Simulation summary

| Crystal | Case | Method | Remark | Isotropic part of the ⁶⁷Zn hyperfine interaction [MHz] | Principal ⁶⁷Zn HFCC (smallest in magnitude) [MHz] | Intermediate-magnitude principal value of the ⁶⁷Zn hyperfine tensor [MHz] | Largest-magnitude ⁶⁷Zn A-tensor principal component [MHz] |
|---|---|---|---|---|---|---|---|
| InGaZnO$_{4}$ (amorphous, low density, 5.53 g/cm³) | Zn atom (neighbours O at 1.89, 1.99, 2.03 and 2.12 Å; nearest metal Ga at 2.61 Å; 2.71 Å from the defect) at interstitial H (charge 0; as H on metal; nearest metals Zn at 1.7 Å, In at 2.4 Å, Zn at 2.7 Å, Zn at 3.0 Å and Zn at 3.8 Å) | HSE06 on r²SCAN geometries | a learned potential made the glass; the structure isn't a minimum in HSE06; the isotropic part lacks core polarization; this form is never the stable one in HSE06 | -10.6 | -10.0 | -10.7 | -11.1 |
| amorphous oxide with a metal composition of In:Ga:Zn = 3:1:2 | Zn atom (neighbours O at 1.98, 2.00, 2.01 and 2.06 Å; H at 1.84 Å; nearest metal In at 2.91 Å; 1.84 Å from the defect) at interstitial H (charge 0; as H on metal; nearest metals Zn at 1.8 Å, In at 2.3 Å, In at 2.8 Å, Zn at 3.0 Å and Ga at 3.1 Å) | HSE06 on r²SCAN geometries | a learned potential made the glass; the structure isn't a minimum in HSE06; the isotropic part lacks core polarization; this form is never the stable one in HSE06 | -41.6 | -30.6 | -44.1 | -50.2 |
| amorphous gallium-zinc oxide (1:1 Ga:Zn) | Zn atom (neighbours O at 1.88, 2.03, 2.03 and 2.06 Å; H at 2.00 Å; nearest metal Ga at 2.78 Å; 2.0 Å from the defect) at interstitial H (charge 0; as H on metal; nearest metals Zn at 1.7 Å, Zn at 2.0 Å, Ga at 3.0 Å, Ga at 3.1 Å and Ga at 3.1 Å) | HSE06 on r²SCAN geometries | a learned potential made the glass; the isotropic part lacks core polarization; this form is never the stable one in HSE06 | -37.2 | -28.8 | -37.0 | -45.9 |
| amorphous In-Ga-Zn oxide (In:Ga:Zn = 1:3:6) | Zn atom (neighbours O at 1.91, 1.93, 1.94 and 2.03 Å; H at 1.76 Å; nearest metal Zn at 2.98 Å; 1.76 Å from the defect) at interstitial H (charge 0; as H on metal; nearest metals Zn at 1.8 Å, Zn at 1.8 Å, Zn at 2.1 Å, Zn at 2.4 Å and Ga at 3.0 Å) | HSE06 on r²SCAN geometries | a learned potential made the glass; the structure isn't a minimum in HSE06; the isotropic part lacks core polarization; this form is never the stable one in HSE06 | -49.1 | -29.5 | -56.9 | -61.0 |